Simulation summary

When an isolated Sb adatom at a close-packed step edge of Au(100) is calculated with RPBE (remark: the same calculation in r2SCAN+rVV10 missed its lab check on barriers), the hopping barrier on the upper terrace is 0.832 eV, the hopping barrier along the step's foot is 0.392 eV, the barrier for descending the step by a hop, from its upper edge is 1.014 eV, the Ehrlich-Schwoebel barrier by a hop (descent saddle less terrace saddle) is 0.108 eV, the barrier for descending the step by exchange, from its upper edge is 0.817 eV and the Ehrlich-Schwoebel barrier by exchange (descent saddle less terrace saddle) is -0.088 eV. When a surface O atom (bonded to 3 Hf, and to Cl of the adsorbate; 2.6 Å below the adsorbate-free surface's top heavy atom) beside intact adsorbed ClF3 on HfO2 (amorphous, 6.7 surface F per nm²) (coverage 0.84 per nm²) is calculated with HSE06 ΔSCF on r²SCAN+rVV10 geometries (remark: its lab check passed, but had no case like this; one small patch, and a learned potential made the glass; the surface is metastable, as it has a lower form; partly dissociated, with a bond stretched by over 18%; at best metastable, as a reacted form is lower), the core-level O 1s binding energy (from the vacuum level of the adsorbate-free surface, calibrated to one measured line) is 536.45 eV and the core-level O 1s binding-energy shift (relative to the substrate's own line) is 0.82 eV. We ran HSE06-D3(BJ)//r²SCAN+rVV10 on the reaction Ga(CH3)2* + H* → GaCH3* + CH4(g) (elimination from an adsorbed fragment; the group's CH3 leaves with the other site's H) at two bonded surface atoms (In-H and N-Ga(CH3)2) on otherwise clean InN(10-10) (1.61 nm² cell) (remark: not checked against measurements; a carrier lies partly on the slab's underside; its electronic state is in doubt; the surface rearranged as it relaxed) and found that its reverse barrier (from the adsorbed products) is 1.63 eV. We ran harmonic transition-state theory on rev-vdW-DF2 on Al(CH3CH(CH2)CH3)(EtCp)* → Al(EtCp)* + CH3CH(CH2)CH3* at the Al/Ir-terminated IrAl(110) surface (remark: this method missed its lab check on barriers; an adsorbate's ring lies on the surface, and has nearly left its metal; a much lower path may exist) and found that its log10 of the forward rate constant in s⁻¹ (200 °C) is -3.2, its log10 of the forward rate constant in s⁻¹ (300 °C) is -0.1 and its log10 of the forward rate constant in s⁻¹ (400 °C) is 2.0. We ran r²SCAN on V_Ga near the interface of SiO2 on polar Al0.25Ga0.75N surfaces (1.2 Å into the Al0.25Ga0.75N from interface 2, the N face, (000-1), of Al0.25Ga0.75N against SiO2, at a site bonded to 4 N) (remark: one site in one model; includes a wider rearrangement of the stack; not converged with the cell's size; the same calculation in HSE06 missed its lab check) and found that its effective correlation energy U (charge +1) is 0.03 eV. When an ordered monolayer of the alcohol C10H5F17O (R-OH → RO* + H*, R = 1H,1H,2H,2H-perfluorodecyl, H* on a surface anion) on pristine (10-10) face of AlN (2.16 molecules per nm², 1 per cell) is calculated with rev-vdW-DF2, the number of gauche bonds in the tails is 0 per cell, the mean number of bonds to the surface is 2 per molecule, the bond length from the molecule's O to the surface's Al is 1.74 Å and the bond length from the molecule's F to the surface's Al is 2.15 Å. We ran r²SCAN on a Ga atom (bonded to 4 O; 3.27 Å from the defect) at an O vacancy (charge +2; the missing O was bonded to 4 Zn; nearest metals Zn at 2.3 Å, Zn at 2.5 Å, Zn at 2.7 Å, Zn at 2.7 Å and Ga at 3.3 Å) in Ga-Zn-O in the amorphous phase (Ga:Zn at. ratio 1:1) (remark: such values missed their lab check; a learned potential made the glass) and found that its quadrupole coupling C_Q of ⁷¹Ga is -16.6 MHz and its field-gradient asymmetry η is 0.39. When gas-phase abstraction from Ga(C2H5)3 by CH3 to form Ga(CH3CH)(C2H5)2 and CH4 is calculated with transition-state theory with Eckart tunneling on PBE0-D3(BJ)//ωB97X-D3(BJ), the log10 of the rate constant in cm³ molecule⁻¹ s⁻¹ (100 °C, high-pressure limit) is -15.3, the log10 of the rate constant in cm³ molecule⁻¹ s⁻¹ (200 °C, high-pressure limit) is -14.8, the log10 of the rate constant in cm³ molecule⁻¹ s⁻¹ (300 °C, high-pressure limit) is -14.4 and the log10 of the rate constant in cm³ molecule⁻¹ s⁻¹ (400 °C, high-pressure limit) is -14.0. We ran HSE06 ΔSCF on an O atom (bonded to 4 Al at 1.88 to 2.17 Å; 2.4 Å from the defect's centre; 3.2 Å into the amorphous Al2O3 from the interface at the N face (000-1) of Al0.25Ga0.75N) at an O vacancy (charge 0; 1.7 Å into the amorphous Al2O3 from the interface at the N face (000-1) of Al0.25Ga0.75N) in a stack of Al0.25Ga0.75N(0001) with an overlayer of Al2O3 (remark: atoms' shifts narrowly missed their lab check; one small model of the interface; the glass has partly ordered; atoms move off their sites; a bond of the stack has broken) and found that its core-level O 1s binding-energy shift (relative to the mean line inside the amorphous Al2O3 without the defect) is 1.35 eV. When an In atom (with a share of the trapped electrons; neighbours O at 2.08, 2.16, 2.16 and 2.51 Å; nearest metal Ga at 2.71 Å; 1.9 Å from the defect) at an O vacancy (charge 0; the missing O was bonded to 2 In and 2 Ga; nearest metals In at 1.9 Å, Ga at 1.9 Å, Ga at 2.4 Å, In at 2.4 Å and In at 3.6 Å) in amorphous In-Ga-Zn oxide (In:Ga:Zn = 2:3:1) is calculated with LAK ΔSCF on r²SCAN geometries (remark: not checked against measurements; a learned potential made the glass), the core-level In 3d binding-energy shift (relative to its element's mean in the defect-free film) is -0.64 eV. When the Si adatom on Si-terminated C11b WSi2(101) (ideal cut, lowest-energy termination) is calculated with r²SCAN + transition-state theory with r²SCAN vibrations (remark: this method missed its lab check on pure metals' adatoms; this ideal face wouldn't be stable in equilibrium), the log10 of the defect's own diffusion coefficient in cm²/s at 300 °C (along [010]) is -6.8. We ran HSE06 ΔSCF on an added Y atom (bonded to 7 O at 2.06 to 2.74 Å; 1.0 Å into the monoclinic HfO2 from the interface) at Y on Hf's site (charge +1; 1.0 Å into the monoclinic HfO2 from the interface) in a stack of monoclinic HfO2(001) film on an amorphous SiO2 substrate (remark: atoms' shifts narrowly missed their lab check; one small model of the interface; not converged with the cell's size) and found that its difference of the Y 3d binding energy from that of gaseous YF3 (the solid's counted from the valence band maximum of monoclinic HfO2, and the gas's from the vacuum level) is -11.18 eV. When an O atom (bonded to 2 In and 1 Zn; 3.04 Å from the defect) at an O vacancy (charge +2; the missing O was bonded to 3 In; nearest metals In at 2.3 Å, In at 2.3 Å, In at 2.4 Å, Zn at 3.1 Å and In at 3.6 Å) in In-Zn-O in the amorphous phase (In:Zn at. ratio 2:1) is calculated with r²SCAN (remark: such values missed their lab check; a learned potential made the glass), the quadrupole coupling C_Q of ¹⁷O is 4.27 MHz and the field-gradient asymmetry η is 0.86. We ran r²SCAN on HSE06 geometries on a C–Cu defect pair (C_O–Cu_i) in alpha-quartz SiO2 (P3_221, No. 154) (charge +2, spin 1/2, about C1 symmetry, nucleus: O with 2 Si at 1.69 to 1.70 Å and 1 Cu at 1.89 Å, 3.24 Å from the atom with the most spin) (remark: may be spin-contaminated) and found that its quadrupole coupling eQVzz/h of ¹⁷O is 5.62 MHz and its net spin on the atom (in its Voronoi cell) is -0.012 electrons. When the aqueous cleavage of the Si-Si bond of SiH(SiH3)2-SiH3 (a cluster model of silicon) by F⁻ (no further explicit waters, etchant at 1 mol/L, associative path) is calculated with B3LYP-D4/C-PCM (remark: this method missed its lab check; rough, as its top isn't a saddle; with so few waters the barrier may be far off), the Gibbs energy rise at 25 °C (between the two points that set ωB97M-V's barrier) is 64.8 kJ/mol. We ran optB88-vdW on rev-vdW-DF2 geometries on an ordered monolayer of the phosphonic acid C10H6F17O3P (R-PO(OH)2 → RPO3H* + H*, R = 1H,1H,2H,2H-perfluorodecyl, H* on a surface anion) on pristine (0001) surface of hexagonal La2O3 (2.99 molecules per nm², 2 per cell) (remark: not checked against measurements; protons moved, so the layer isn't quite the equation's product; includes a rearrangement of the surface) and found that its reaction energy per molecule (from the uncoated surface and the gas, negative if favourable) is -4.84 eV. When an As vacancy near the interface of pseudomorphic Al0.25Ga0.75As on GaAs(001) (2.1 Å into the Al0.25Ga0.75As from interface 1, at a site bonded to 1 Al + 3 Ga) is calculated with r²SCAN (remark: one site in one model; a metastable level in HSE06; the same calculation in HSE06 missed its lab check), the transition level above valence band of GaAs (+1/0) is 0.41 eV. When HfO2 (polar orthorhombic Pca2₁) doped with La on 6.25% of the cation sublattice and charge-balanced by vacancies on 1.56% of O sites (clamped to the polar phase's (001) plane at +3% biaxial strain, in its own lowest orientation, one quasi-random Hf30La2O63 cell) is calculated with r²SCAN+rVV10 (remark: not checked against measurements), the shortest edge of the pseudocubic cell is 4.964 Å, the middle edge of the pseudocubic cell is 5.195 Å and the longest edge of the pseudocubic cell is 5.421 Å. We ran rev-vdW-DF2//r²SCAN+rVV10 on the etch step (*Ge)2(*GeH)GeF + H2O(g) → (*Ge)2GeF(OH) + *GeH2 (H2O breaking the Ge-Ge dimer bond) on Ge(100)-(2×1), with one H on each dimer atom (1.28 nm² cell) (remark: r2SCAN+rVV10 missed its lab check on barriers) and found that its activation barrier (from the adsorbed state) is 1.03 eV. When near-interface C interstitial in nitrided SiO2/4H-SiC on the polar faces (5.6 Å into the amorphous SiO2 from interface 2, the C face, (000-1), of 4H-SiC against nitrided SiO2, bonded to 2 O + 1 Si at charge +2, bonded to 1 O + 2 Si at charge -2, Fermi level at the VBM of 4H-SiC, against graphite) is calculated with HSE (remark: one site in one model; includes a wider rearrangement of the stack; not checked against measurements), the formation energy (charge 0) is 4.24 eV. When Ga solute in Mo2C (Pbcn, No. 60) (rich limits set by the pure elements or spontaneous vacancies, ignoring other compounds) is calculated with PBEsol on r²SCAN geometries (remark: not checked against measurements), the equilibrium activation energy of diffusion as an interstitial, from its most stable site (Mo-rich) is 4.07 eV and the equilibrium activation energy of diffusion as an interstitial, from its most stable site (C-rich) is 4.38 eV. When Hf on Al's site next to interstitial H in alpha-Al2O3 (R-3c) (charge -2, atom: Al with 3 O at 1.79 to 1.84 Å, 2.1 Å from the defect) is calculated with r²SCAN ΔSCF (remark: such values missed their lab check, which had only other elements), the core-level Al 2p binding-energy shift (relative to the perfect crystal) is -2.64 eV, the initial-state part of the Al 2p shift (relative to the perfect crystal) is -2.04 eV and the final-state (screening) part of the Al 2p shift (relative to the perfect crystal) is -0.60 eV. When an O atom (neighbours Zn at 1.94 Å (which has 4 O), In at 2.10 Å (6 O), In at 2.13 Å (6 O), In at 2.32 Å (6 O)) in a-InGaZnO (In:Ga:Zn = 2:1:3) (defect-free, quenched sample 1, 1 eV broadening, energy scale calibrated to ZnO's measured peak) is calculated with LAK with a full core hole on r²SCAN geometries (remark: not checked against measurements; a learned potential made the glass), the peak cross-section of the O K-edge absorption (1st of 3 peaks) is 0.92 Mb, the peak cross-section of the O K-edge absorption (2nd of 3 peaks) is 0.92 Mb and the peak cross-section of the O K-edge absorption (3rd of 3 peaks) is 0.32 Mb. When Bi on Zn's site in ZnTe (F-43m) (in its lowest form at each charge) is calculated with r²SCAN (remark: not checked against measurements), the transition level above valence band (0/-1) is 1.50 eV, the pressure coefficient of the transition level's height above the valence band (0/-1) is 14 meV/GPa and the pressure coefficient of the transition level's depth below the conduction band (0/-1) is 87 meV/GPa. We ran B3LYP-D4/C-PCM on the second transition state in the aqueous cleavage of the Zr-O bond of ZrF3-OSi(OH)3 (a cluster model of a silicate of Zr) by HF (3 further explicit waters, etchant at 1 mol/L, a path on which the metal first binds the new group; at this point: H transfer) and found that its Zr-O distance (bond to the leaving group) is 2.217 Å and its magnitude of the imaginary frequency is 537 cm-1. We ran r²SCAN+rVV10 on the band of the scissor of NH2 bonded to Si (6 modes per cell) at the reacting site before the step N-H* + HfCl4 → N-HfCl3* + HCl on β-Si3N4(10-10) with 4.5 NH2/nm² and 4.5 NH/nm² (1.3 nm² cell) (remark: such values missed their lab check in r2SCAN+rVV10) and found that its harmonic wavenumber of the band's lowest mode is 1582 cm-1 and its harmonic wavenumber of the band's highest mode is 1606 cm-1. We ran DD-PBE0 on HSE06 geometries on Os at the Ti position (Os_Ti) in antiferrodistortive SrTiO3 (charge +2, spin 1, about C1 symmetry, nucleus: Os with 6 O at 1.87 to 1.96 Å, part of the defect and with the most spin) (remark: some of the distortion may be the host's own) and found that its net spin on the atom (in its Voronoi cell) is 1.206 electrons. When MgZnO2 (Pmc2₁) with 1.56% F on the O site, 6.6×10²⁰ F atoms/cm³ (ordered alloy, periodic array of neutral dopants, site beside 2 Mg and 2 Zn, at the undoped r2SCAN lattice, site symmetry m, no spin-orbit coupling) is calculated with TASK on r²SCAN geometries (remark: not checked against measurements; another form is close in energy, and other methods may prefer it), the band velocity relative to the undoped band's (corrected for the array's band folding, at the Fermi surface) is 0.99, the spectral weight kept by the unfolded band (at the Fermi surface) is 98 %, the share of the band on F (at the Fermi surface) is 0.8 % and the share of the band on the replaced atom before doping (at the Fermi surface) is 1.0 %. We ran HSE06 on r²SCAN+rVV10 geometries on ZB AlN containing 4.17% calcium and 4.17% tin (cation basis) (stress-free, one quasi-random Al44Ca2Sn2N48 cell) (remark: not checked against measurements) and found that its highest filled level relative to the wurtzite phase's (aligned at the anions) is 0.60 eV and its lowest empty level relative to the wurtzite phase's (aligned at the anions) is -0.55 eV. We ran r²SCAN with semicore states on an In atom (bonded to 5 O at 2.05 to 2.17 Å) in a-InGaZnO (In:Ga:Zn = 1:3:6) (defect-free, quenched sample 8) (remark: such values missed their lab check, which had only other elements; a learned potential made the glass) and found that its quadrupole coupling C_Q of ¹¹⁵In is -164 MHz. We ran r²SCAN+rVV10 on rev-vdW-DF2 geometries on an ordered monolayer of the phosphonic acid C11H25O3P (R-PO(OH)2 → RPO3H* + ½ H2, R = undecyl) on bare Ni(111) (3.85 molecules per nm², 1 per cell) (remark: not checked against measurements) and found that its reaction energy per molecule (from the uncoated surface and the gas, negative if favourable) is -2.65 eV and its work function of the uncoated surface is 5.00 eV. We ran RPBE//rev-vdW-DF2 on Al(CH3)2ClI* splitting into Al(CH3)ClI* and CH3* on the (110) facet of D0₂₃-ZrAl3, Al-terminated and found that its activation barrier from the adsorbed reactant is 0.99 eV.